DFT results

| compound | system | functional | remark | log10(r_net / s⁻¹) per site at 150 °C, competing reactions neglected | log10(r_net / s⁻¹) per site at 250 °C, competing reactions neglected | log10(r_net / s⁻¹) per site at 350 °C, competing reactions neglected |
|---|---|---|---|---|---|---|
| amorphous HfO2 surface with an OH density of 6.7 nm⁻² | reaction O-H* + HfCpCl3 → O-HfCl3* + CpH (HfCpCl3 = trichloro(cyclopentadienyl)hafnium) at a full inhibitor layer of (dimethylamino)trimethylsilane (bound by SiMe3(NMe2) + H* → SiC3H9* + C2H7N; 2.5 per nm²), less one molecule per cell,, 1.19 nm² cell, gas at 10 Pa | transition-state theory on r2SCAN+rVV10 | not checked against measurements; one patch of a glass that a learned potential made; with estimated vibrations | -1.8 | -1.9 | -2.0 |